{"formula": "rutile TiO2", "sg": "P42/mnm", "case": "interstitial H, charge 0, spin 1/2, about C1 symmetry, nucleus: Ti with 6 O at 1.91 to 2.00 Å, 3.5 Å from the atom with the most spin", "xc": "DD-PBE0 on HSE06 geometries", "net spin on the atom (in its Voronoi cell) [electrons]": 0.028}
{"formula": "In2NSr4", "sg": "#141", "case": "r2SCAN-relaxed structure", "xc": "HSE06 + Boltzmann transport with a constant mean free path", "remark": "the same calculation in r2SCAN missed its lab check; so anisotropic that a polycrystal's value can lie far from the mean", "apparent carrier density from the size of the mean Hall coefficient at 295 K [×10²² cm⁻³]": 0.357, "Hall mobility at 295 K per nm of mean free path [cm²/(V s)]": 4.16}
{"formula": "gas-phase dissociative ionization e⁻ + EtCpH → EtCp + H⁺ + 2 e⁻", "case": "parent molecule: 1-ethylcyclopentadiene", "xc": "B2GP-PLYP-D3(BJ)//ωB97X-D3(BJ)", "remark": "this method's mean absolute error is over its lab check's limit", "thermochemical threshold energy at 0 K [eV]": 16.94}
{"formula": "gas-phase electron-impact dissociative ionization W(CO)3(N2) + e⁻ → CO⁺ + W(CO)2(N2) + 2e⁻", "xc": "r2SCAN-D4//ωB97X-D3(BJ)", "remark": "not checked against measurements", "thermochemical threshold energy at 0 K [eV]": 16.50}
{"formula": "isolated neutral Zr–Os atom pair", "case": "lowest state found, referenced to the free atoms", "xc": "scalar-relativistic PBE0", "remark": "not checked against measurements; lacks spin-orbit coupling, which matters here", "interaction energy (1.8 Å apart) [eV]": -3.842, "interaction energy (2 Å apart) [eV]": -5.289}
{"formula": "β-Si3N4(0001) (6.0 NH2/nm², 6.0 NH/nm²)", "case": "surface N atom (bonded to Si, and to W of the adsorbate; accepting an H bond from N; level with the adsorbate-free surface's top heavy atom) beside the adsorbed product of the step N-WF5* + NH3 → N-WF4(NH2)* + HF (earlier: WF6 binds at N-H and loses F as HF), surface coverage 0.67 nm⁻²", "xc": "r2SCAN+rVV10", "remark": "the product may have lower forms", "bond length N-Si [Å]": 1.72, "bond length N-W (to the adsorbate) [Å]": 1.79, "hydrogen-bond length from H to its acceptor (accepted from N) [Å]": 1.85}
{"formula": "amorphous mixed oxide of indium, gallium and zinc in the atomic proportions 2:1:3", "case": "O atom (bonded to 2 In, 1 Ga and 1 Zn; 2.84 Å from the defect) at an O vacancy holding two H (charge 0; as two H on metals; the missing O was bonded to 1 In and 2 Zn; nearest metals Zn at 2.2 Å, In at 2.2 Å, Zn at 2.4 Å, In at 2.9 Å and Zn at 3.2 Å)", "xc": "LAK on r2SCAN geometries", "remark": "such values missed their lab check; a learned potential made the glass", "quadrupole coupling C_Q of ¹⁷O [MHz]": -2.41}
{"formula": "SnO2 (tetragonal, P42/mnm) with 6.25% Nb occupancy of the Sn site (1.7×10²¹ cm⁻³)", "case": "periodically repeated neutral dopants, lattice constants fixed at the undoped r2SCAN values", "xc": "r2SCAN", "remark": "the same calculation in HSE06 missed its lab check; dopant states pin the Fermi level, so the carrier count is an estimate", "change from spin-orbit coupling in the optical effective mass (undoped host with as many electrons in rigid bands) [%]": 0.0}
{"formula": "wurtzite gallium mononitride", "case": "Ca_Ga–H_i pair, spin-polarized, total moment 1 μB at charge state +1 and 0 μB at charge state 0", "xc": "HISS", "remark": "this method missed its lab check", "transition level above valence band (+1/0) [eV]": 0.40, "transition level below conduction band (+1/0) [eV]": 3.66}
{"formula": "aniline adsorbed on TiN(111), with a full layer of O in the places of the next N", "case": "not dissociated, surface concentration 1.08E14 cm-2", "xc": "RPA@PBEsol//r2SCAN+rVV10", "remark": "not checked against measurements; an idealized termination; a bond of the surface opens", "adsorption energy (negative if bound) [eV]": -0.73}
{"formula": "dissociative electron capture by YH to give Y + H⁻ in the gas phase", "xc": "PBE0-D3(BJ)//ωB97X-D3(BJ)", "remark": "not checked against measurements; an atom's spin-orbit lowering may be too small", "thermochemical threshold energy at 0 K [eV]": 2.05}
{"formula": "ZrO2 with an amorphous structure", "case": "one He atom", "xc": "transition-state theory on rev-vdW-DF2 on r2SCAN+rVV10 geometries", "remark": "not checked against measurements; a learned potential made the glass; uncertain by an order of magnitude or more; a real film may be far more permeable", "log10 of the permeability in mol/(m s Pa) (dilute gas, 25 °C, median over 5 cells)": -45.7, "log10 of the permeability in mol/(m s Pa) (dilute gas, 200 °C, median over 5 cells)": -33.7, "log10 of the permeability in mol/(m s Pa) (dilute gas, 400 °C, median over 5 cells)": -27.7}
{"formula": "amorphous oxide of In and Zn in the atomic ratio 1:1", "case": "O atom (neighbours Zn at 1.92 Å (which has 4 O), Zn at 1.96 Å (4 O), Zn at 2.04 Å (5 O), In at 2.21 Å (5 O)), pristine, quenched model 4, 1 eV broadening, energies calibrated against the measured ZnO peak", "xc": "LAK with a full core hole on r2SCAN geometries", "remark": "such values missed their lab check; a learned potential made the glass", "onset of the O K-edge absorption (where the cross-section reaches 0.25 Mb) [eV]": 531.65, "centroid of the O K-edge absorption (over 528 to 548 eV) [eV]": 538.64, "peak energy of the O K-edge absorption (1st of 3 peaks) [eV]": 534.1, "peak energy of the O K-edge absorption (2nd of 3 peaks) [eV]": 536.9, "peak energy of the O K-edge absorption (3rd of 3 peaks) [eV]": 541.4}
{"formula": "reaction CuCl* → Cu* + Cl* on Al-terminated θ-CuAl2(001) precovered with 2.7 Al per nm²", "case": "1.46 nm² of surface per periodic cell", "xc": "RPBE//rev-vdW-DF2", "remark": "this method puts whole depositions too far uphill; the surface itself rearranges; an adsorbed state may be short-lived", "reaction energy (each species adsorbed separately) [eV]": -0.42}
{"formula": "bare Mo(110)", "case": "Cl atom (in ClW; bonded to W) of reacted WCl5 (split into ClW (on Mo) and 4 × Cl (on Mo)), coverage 0.89 per nm²", "xc": "r2SCAN ΔSCF on r2SCAN+rVV10 geometries", "remark": "not checked against measurements; other products may be lower", "initial-state part of the Cl 2p3/2 shift (relative to Cl bonded to H in gaseous HCl, after adding the adsorbate-free surface's work function) [eV]": -0.71}
{"formula": "reaction RhCp(CO)2* → RhCp(CO)* + CO* on Rh(211)", "xc": "optB88-vdW//rev-vdW-DF2", "remark": "the same calculation in rev-vdW-DF2 missed its lab check; a bond is so stretched that an adsorbate may be little more than its pieces; a lower path, on which other bonds change too, may exist; the barrier may be far too high, as the path may not begin at the reactant's lowest pose; it probably has a faster way to split", "activation barrier from the adsorbed reactant [eV]": 0.72}
{"formula": "an isolated pair of neutral Mo and Hf atoms", "case": "lowest electronic state found, classical scattering by the repulsive part of the potential, Hf striking Mo at rest, by laboratory energy", "xc": "scalar-relativistic r2SCAN", "remark": "not checked against measurements", "nuclear stopping cross section (at 286 eV) [eV Å²]": 603, "nuclear stopping cross section (at 858 eV) [eV Å²]": 1220, "nuclear stopping cross section (at 2860 eV) [eV Å²]": 2430, "nuclear stopping cross section (at 8581 eV) [eV Å²]": 4090}
{"formula": "Cl(ads) on Ir(111) predosed with O to 5.8 atoms per nm²", "case": "1.03 nm² of surface per periodic cell", "xc": "rev-vdW-DF2", "shortest bond from adsorbate Cl to surface Ir [Å]": 2.31}
{"formula": "Cu", "sg": "Fm-3m", "case": "kink in the A step (close-packed, with a square microfacet) on the (111) surface, unreconstructed, from the vicinal (9 7 13) surface with kinks 6.3 Å apart and terraces 8.5 Å wide, for the Cu atom with 7 neighbours within 3.03 Å", "xc": "PBEsol", "outward displacement from the bulk site (normal to the vicinal surface) [Å]": -0.13, "mean change in its bond lengths from the bulk [%]": -2.1, "centre of its occupied d states (relative to the Fermi level) [eV]": -2.42}
{"formula": "NbNiSi", "sg": "#62", "case": "r2SCAN-relaxed structure, b < a < c", "xc": "HSE06 + Boltzmann transport with a constant mean free path", "remark": "the same calculation in r2SCAN missed its lab check", "apparent carrier density from the size of the mean Hall coefficient at 295 K [×10²² cm⁻³]": 2.98, "Hall mobility at 295 K per nm of mean free path [cm²/(V s)]": 1.10}
{"formula": "m-hafnium(IV) oxide", "case": "As_O center, O site type: 4 × Hf at mean 2.20 Å, spin polarization 0 μB at q = +3 and 1 μB at q = +2, metastable minimum used for q = +2", "xc": "HSE06", "remark": "it has rearranged away from the named sites; one charge is never the lowest (negative U); the host also self-traps holes; such barriers missed their lab check, and real ones can be far lower", "classical capture barrier from the configuration-coordinate curves (hole capture at charge +2) [eV]": 0.71, "Marcus capture barrier (hole capture at charge +2) [eV]": 0.63}
{"formula": "c-elemental silicon", "case": "In_Si–Cu_i pair, charge 0, atom: In with 4 Si at 2.50 to 2.60 Å and 1 Cu at 2.69 Å, part of the defect", "xc": "HSE06 ΔSCF on r2SCAN geometries", "remark": "such values missed their lab check, which had only other elements; one k-point can split like atoms by about 0.3 eV", "core-level In 3d binding-energy shift (relative to In on Si's site at charge -1) [eV]": 0.51}
{"formula": "α-quartz SiO2", "sg": "P3221", "case": "interstitial Pt, charge +1, spin 1/2, about C2 symmetry", "xc": "DD-PBE0 on HSE06 geometries", "net spin on all the O atoms [electrons]": 0.19, "net spin on all the Pt atoms [electrons]": 0.81, "net spin on all the Si atoms [electrons]": 0.00}
{"formula": "aqueous cleavage of the Si-H bond of Si(SiH3)(CH3)(OH)-H (a cluster model of silicon with carbon) by HF", "case": "3 extra explicit H2O, [etchant] = 1 M, associative pathway", "xc": "ωB97M-V/C-PCM//B3LYP-D4", "remark": "this method missed its lab check; in ωB97M-V/SMD it lies below a neighboring minimum, so is no barrier from that side", "Gibbs energy of the first transition state relative to the separated reactants (Si-F forms and 2 H transfers, 25 °C) [kJ/mol]": 75.0}
{"formula": "solid Hf2(C6H18N4Si)2(NMe2)4 (C6H18N4Si has SMILES CN(C)[Si]([N-2])(N(C)C)N(C)C)", "case": "molecular crystal in the P21/c structure, primitive cell of 2 formula units", "xc": "rev-vdW-DF2", "remark": "this method missed its lab check on differences between like compounds; melting and decomposition are ignored; this method overstates metal-organics' vapor pressures, on average over tenfold; this functional's sublimation energies depend on the pseudopotentials", "log10 of the vapor pressure in Pa (25 °C)": -11.2, "log10 of the vapor pressure in Pa (175 °C)": -0.4, "log10 of the vapor pressure in Pa (225 °C)": 1.7, "log10 of the vapor pressure in Pa (275 °C)": 3.4, "sublimation temperature at a vapor pressure of 1 Torr [K]": 511}
{"formula": "clean ruthenium (0001) surface", "case": "reaction Ru(chd)(CO)3 → Ru(chd)(CO)2* + CO* (Ru(chd)(CO)3 = tricarbonyl(1,3-cyclohexadiene)ruthenium) at a full inhibitor layer of bis(dimethylamino)dimethylsilane (bound by SiMe2(NMe2)2 → SiC6H17N2* + ½ H2; 1.9 per nm²), cell footprint 1.57 nm²", "xc": "r2SCAN+rVV10", "remark": "the inhibitors move aside, over an unknown barrier", "Bader charge of the reacting C atom at the transition state [e]": 0.55}
{"formula": "MoCl5 on a distorted clean cubic TaN(100) surface", "case": "not dissociated, surface concentration 0.65E14 cm-2", "xc": "r2SCAN+rVV10", "remark": "the thin slab distorts; the surface is metastable, as it has a lower form", "deformation energy of the surface [eV]": 1.73, "deformation energy of the adsorbate [eV]": 2.72, "interaction energy of the deformed adsorbate and surface [eV]": -12.39, "nonlocal dispersion term of the adsorption energy [eV]": -0.83}
{"formula": "amorphous In-Ga oxide (In:Ga = 1:1)", "case": "In atom (bonded to 6 O at 2.09 to 2.28 Å), defect-free, quenched sample 4", "xc": "LAK on r2SCAN geometries", "remark": "such values missed their lab check, which had only other elements; a learned potential made the glass", "quadrupole coupling C_Q of ¹¹⁵In [MHz]": 223}
{"formula": "the reaction AlClF2* → AlClF* + F* on Al/Co-terminated CoAl(110)", "xc": "RPBE//rev-vdW-DF2", "remark": "this method puts whole depositions too far uphill", "reaction energy (each species adsorbed separately) [eV]": 0.62}
{"formula": "a-InGaZnO4 cooled at a rate of 270 × 10¹² K/s", "case": "O atom (bonded to 2 Ga and 1 Zn; 1.92 Å from the defect) at interstitial H (charge +1; as a hydroxyl; nearest metals Zn at 2.4 Å, Zn at 2.6 Å, In at 2.7 Å, Ga at 3.0 Å and In at 3.0 Å)", "xc": "HSE06 on r2SCAN geometries", "remark": "such values missed their lab check; a learned potential made the glass; includes a lasting rearrangement of the glass", "quadrupole coupling C_Q of ¹⁷O [MHz]": 4.10}
{"formula": "reaction Al(C2H5)(MeCp)* → Al(C2H5)* + (MeCp)* on Al/Sc-terminated Al3Sc(111)", "xc": "harmonic transition-state theory on rev-vdW-DF2", "remark": "this method missed its lab check on barriers", "log10 of the forward rate constant in s⁻¹ (200 °C)": 11.2, "log10 of the forward rate constant in s⁻¹ (300 °C)": 11.4, "log10 of the forward rate constant in s⁻¹ (400 °C)": 11.5, "log10 of the backward rate constant in s⁻¹ (300 °C, per site at unit coverages)": 4.5}
{"formula": "amorphous Si2N2O with 1.7 NH2, 3.4 OH and 3.4 NH per nm²", "case": "etch step (*NH)(*O)SiF2 + HF(g) + H2O(g) → (*O)SiF3···*NH2 + H2O(g) (HF adding across the Si-N back bond, with H2O as the proton's relay; once the site has reacted with 1 HF), at the Si that starts bonded to F at 1.58, F at 1.60, O at 1.62 and N at 1.68 Å, 1.18 nm² cell", "xc": "r2SCAN+rVV10", "remark": "not checked against measurements; one patch of a glass that a learned potential made; one site of one small amorphous model; the surface is metastable, as it has a lower form", "co-adsorption energy of both molecules before reaction (negative if bound) [eV]": -1.34}